Simulation summary

According to r2SCAN meta-GGA, cubic CaPt<sub>4</sub>Au (F-43m, no. 216) has a bare plasma frequency ω<sub>pl</sub> of 4.63 eV, an RMS Fermi velocity of 3.78 ×10⁵ m/s and an electrical resistivity times electron MFP of 10.7 ×10⁻¹⁶ Ω m².

According to r2SCAN meta-GGA, CsV5Se8 (C2/m) has a bare plasma frequency ω<sub>pl</sub> of 0.55 eV, an RMS Fermi velocity of 1.19 ×10⁵ m/s, an electrical resistivity times electron MFP of 219 ×10⁻¹⁶ Ω m², a smallest intraband plasma frequency of 0.46 eV, a maximum plasma frequency of 0.62 eV and a ρλ along the most favorable axis of 170 ×10⁻¹⁶ Ω m².

At the r2SCAN meta-GGA level, tetragonal LaPd<sub>2</sub>Zn<sub>4</sub> (P4<sub>2</sub>/mnm, no. 136) shows a bare plasma frequency ω<sub>pl</sub> of 4.54 eV, an RMS Fermi velocity of 6.20 ×10⁵ m/s, an electrical resistivity times electron MFP of 15.8 ×10⁻¹⁶ Ω m², a smallest intraband plasma frequency of 3.98 eV, a maximum plasma frequency of 5.48 eV and a ρλ along the most favorable axis of 11.1 ×10⁻¹⁶ Ω m².

At the r2SCAN meta-GGA level, Sr2NiPt3Sb4 (P-4m2) shows a bare plasma frequency ω<sub>pl</sub> of 3.85 eV, an RMS Fermi velocity of 4.98 ×10⁵ m/s, an electrical resistivity times electron MFP of 18.6 ×10⁻¹⁶ Ω m², a smallest intraband plasma frequency of 2.90 eV, a maximum plasma frequency of 4.24 eV and a ρλ along the most favorable axis of 15.0 ×10⁻¹⁶ Ω m².

According to r2SCAN meta-GGA, NbBe12 (I4/mmm) has a bare plasma frequency ω<sub>pl</sub> of 4.69 eV, an RMS Fermi velocity of 6.33 ×10⁵ m/s, an electrical resistivity times electron MFP of 16.3 ×10⁻¹⁶ Ω m², a smallest intraband plasma frequency of 4.20 eV, a maximum plasma frequency of 5.55 eV and a ρλ along the most favorable axis of 11.4 ×10⁻¹⁶ Ω m².

At the r2SCAN meta-GGA level, trigonal Sc<sub>2</sub>Ir<sub>3</sub>Zn (P-3m1, no. 164) shows a bare plasma frequency ω<sub>pl</sub> of 5.99 eV, an RMS Fermi velocity of 8.54 ×10⁵ m/s and an electrical resistivity times electron MFP of 12.1 ×10⁻¹⁶ Ω m².

According to r2SCAN meta-GGA, monoclinic Sr<sub>2</sub>AgSn<sub>2</sub> (C2/m, no. 12) has a bare plasma frequency ω<sub>pl</sub> of 2.73 eV, an RMS Fermi velocity of 4.78 ×10⁵ m/s, an electrical resistivity times electron MFP of 32.9 ×10⁻¹⁶ Ω m², a smallest intraband plasma frequency of 1.90 eV, a maximum plasma frequency of 3.42 eV and a ρλ along the most favorable axis of 22.1 ×10⁻¹⁶ Ω m².

At the r2SCAN meta-GGA level, monoclinic CaPdGe<sub>3</sub> (P2/m, no. 10) shows a bare plasma frequency ω<sub>pl</sub> of 4.27 eV, an RMS Fermi velocity of 7.08 ×10⁵ m/s, an electrical resistivity times electron MFP of 20.3 ×10⁻¹⁶ Ω m², a smallest intraband plasma frequency of 2.44 eV, a maximum plasma frequency of 5.16 eV and a ρλ along the most favorable axis of 15.1 ×10⁻¹⁶ Ω m².

According to r2SCAN meta-GGA, ScCo2SiC (Cmcm) has a bare plasma frequency ω<sub>pl</sub> of 3.12 eV, an RMS Fermi velocity of 3.88 ×10⁵ m/s, an electrical resistivity times electron MFP of 20.6 ×10⁻¹⁶ Ω m², a smallest intraband plasma frequency of 2.80 eV, a maximum plasma frequency of 3.50 eV and a ρλ along the most favorable axis of 17.1 ×10⁻¹⁶ Ω m².

At the r2SCAN meta-GGA level, orthorhombic Sc<sub>3</sub>PtGa<sub>2</sub>AlGe<sub>2</sub> (Amm2, no. 38) shows a bare plasma frequency ω<sub>pl</sub> of 3.13 eV, an RMS Fermi velocity of 3.80 ×10⁵ m/s, an electrical resistivity times electron MFP of 20.8 ×10⁻¹⁶ Ω m², a smallest intraband plasma frequency of 2.81 eV, a maximum plasma frequency of 3.36 eV and a ρλ along the most favorable axis of 18.2 ×10⁻¹⁶ Ω m².

According to r2SCAN meta-GGA, V3Ir3Pt2 (Immm) has a bare plasma frequency ω<sub>pl</sub> of 4.25 eV, an RMS Fermi velocity of 3.91 ×10⁵ m/s, an electrical resistivity times electron MFP of 11.9 ×10⁻¹⁶ Ω m², a smallest intraband plasma frequency of 3.24 eV, a maximum plasma frequency of 4.85 eV and a ρλ along the most favorable axis of 9.00 ×10⁻¹⁶ Ω m².

According to r2SCAN meta-GGA, tetragonal FeRu<sub>2</sub>Rh<sub>9</sub> (P4/mmm, no. 123) has a bare plasma frequency ω<sub>pl</sub> of 4.58 eV, an RMS Fermi velocity of 3.35 ×10⁵ m/s, an electrical resistivity times electron MFP of 8.66 ×10⁻¹⁶ Ω m², a smallest intraband plasma frequency of 3.62 eV, a maximum plasma frequency of 4.99 eV and a ρλ along the most favorable axis of 7.43 ×10⁻¹⁶ Ω m².

At the r2SCAN meta-GGA level, hexagonal Ni<sub>12</sub>Cu<sub>2</sub>Si<sub>7</sub> (P-6, no. 174) shows a bare plasma frequency ω<sub>pl</sub> of 4.23 eV, an RMS Fermi velocity of 4.79 ×10⁵ m/s, an electrical resistivity times electron MFP of 13.9 ×10⁻¹⁶ Ω m², a smallest intraband plasma frequency of 3.93 eV, a maximum plasma frequency of 4.77 eV and a ρλ along the most favorable axis of 9.81 ×10⁻¹⁶ Ω m².

At the r2SCAN meta-GGA level, monoclinic Ca<sub>3</sub>Pd<sub>2</sub>Au<sub>4</sub> (C2/m, no. 12) shows a bare plasma frequency ω<sub>pl</sub> of 4.49 eV, an RMS Fermi velocity of 6.65 ×10⁵ m/s, an electrical resistivity times electron MFP of 17.3 ×10⁻¹⁶ Ω m², a smallest intraband plasma frequency of 3.03 eV, a maximum plasma frequency of 5.11 eV and a ρλ along the most favorable axis of 13.8 ×10⁻¹⁶ Ω m².

According to r2SCAN meta-GGA, tetragonal Zn<sub>6</sub>Al (P4/nbm, no. 125) has a bare plasma frequency ω<sub>pl</sub> of 7.96 eV, an RMS Fermi velocity of 12.6 ×10⁵ m/s, an electrical resistivity times electron MFP of 10.3 ×10⁻¹⁶ Ω m², a smallest intraband plasma frequency of 7.73 eV, a maximum plasma frequency of 8.07 eV and a ρλ along the most favorable axis of 9.98 ×10⁻¹⁶ Ω m².

At the r2SCAN meta-GGA level, HfNbB4 (Immm) shows a bare plasma frequency ω<sub>pl</sub> of 6.63 eV, an RMS Fermi velocity of 8.21 ×10⁵ m/s, an electrical resistivity times electron MFP of 9.79 ×10⁻¹⁶ Ω m², a smallest intraband plasma frequency of 6.11 eV, a maximum plasma frequency of 7.00 eV and a ρλ along the most favorable axis of 9.10 ×10⁻¹⁶ Ω m².

According to r2SCAN meta-GGA, hexagonal Zr<sub>3</sub>Ti<sub>2</sub>Ge<sub>3</sub> (P6<sub>3</sub>/mcm, no. 193) has a bare plasma frequency ω<sub>pl</sub> of 2.54 eV, an RMS Fermi velocity of 3.19 ×10⁵ m/s, an electrical resistivity times electron MFP of 25.3 ×10⁻¹⁶ Ω m², a smallest intraband plasma frequency of 2.32 eV, a maximum plasma frequency of 2.94 eV and a ρλ along the most favorable axis of 18.4 ×10⁻¹⁶ Ω m².

At the r2SCAN meta-GGA level, rhombohedral Sr<sub>2</sub>Au<sub>15</sub>Sn<sub>2</sub> (R-3m, no. 166) shows a bare plasma frequency ω<sub>pl</sub> of 4.08 eV, an RMS Fermi velocity of 6.31 ×10⁵ m/s, an electrical resistivity times electron MFP of 19.8 ×10⁻¹⁶ Ω m², a smallest intraband plasma frequency of 3.54 eV, a maximum plasma frequency of 4.99 eV and a ρλ along the most favorable axis of 14.4 ×10⁻¹⁶ Ω m².

According to r2SCAN meta-GGA, orthorhombic Mg<sub>2</sub>In<sub>5</sub>Ga (Cmcm, no. 63) has a bare plasma frequency ω<sub>pl</sub> of 6.64 eV, an RMS Fermi velocity of 9.89 ×10⁵ m/s, an electrical resistivity times electron MFP of 11.7 ×10⁻¹⁶ Ω m², a smallest intraband plasma frequency of 6.24 eV, a maximum plasma frequency of 6.93 eV and a ρλ along the most favorable axis of 10.9 ×10⁻¹⁶ Ω m².

According to r2SCAN+rVV10, tetragonal BaRuInP (P4/nmm, no. 129) has a bare plasma frequency ω<sub>pl</sub> of 4.70 eV, an RMS Fermi velocity of 8.98 ×10⁵ m/s, an electrical resistivity times electron MFP of 22.0 ×10⁻¹⁶ Ω m², a smallest intraband plasma frequency of 1.24 eV, a maximum plasma frequency of 5.69 eV and a ρλ along the most favorable axis of 15.3 ×10⁻¹⁶ Ω m².

At the r2SCAN meta-GGA level, monoclinic CuNiSe<sub>4</sub> (C2/m, no. 12) shows a bare plasma frequency ω<sub>pl</sub> of 4.57 eV, an RMS Fermi velocity of 6.26 ×10⁵ m/s, an electrical resistivity times electron MFP of 15.6 ×10⁻¹⁶ Ω m², a smallest intraband plasma frequency of 3.54 eV, a maximum plasma frequency of 5.10 eV and a ρλ along the most favorable axis of 12.9 ×10⁻¹⁶ Ω m².

At the r2SCAN meta-GGA level, monoclinic Ag<sub>2</sub>Au<sub>3</sub>Zn<sub>7</sub> (P2/m, no. 10) shows a bare plasma frequency ω<sub>pl</sub> of 7.04 eV, an RMS Fermi velocity of 11.9 ×10⁵ m/s, an electrical resistivity times electron MFP of 12.2 ×10⁻¹⁶ Ω m², a smallest intraband plasma frequency of 5.30 eV, a maximum plasma frequency of 8.72 eV and a ρλ along the most favorable axis of 8.44 ×10⁻¹⁶ Ω m².

At the r2SCAN meta-GGA level, rhombohedral Sm<sub>2</sub>Mn<sub>2</sub>Fe<sub>15</sub> (R-3m, no. 166) shows a bare plasma frequency ω<sub>pl</sub> of 3.05 eV, an RMS Fermi velocity of 2.44 ×10⁵ m/s, an electrical resistivity times electron MFP of 19.7 ×10⁻¹⁶ Ω m², a smallest intraband plasma frequency of 2.98 eV, a maximum plasma frequency of 3.20 eV and a ρλ along the most favorable axis of 16.8 ×10⁻¹⁶ Ω m².

According to r2SCAN meta-GGA, tetragonal La<sub>2</sub>MgCo<sub>5</sub>B<sub>2</sub> (P4/mbm, no. 127) has a bare plasma frequency ω<sub>pl</sub> of 2.44 eV, an RMS Fermi velocity of 3.40 ×10⁵ m/s, an electrical resistivity times electron MFP of 30.9 ×10⁻¹⁶ Ω m², a smallest intraband plasma frequency of 1.96 eV, a maximum plasma frequency of 3.20 eV and a ρλ along the most favorable axis of 18.9 ×10⁻¹⁶ Ω m².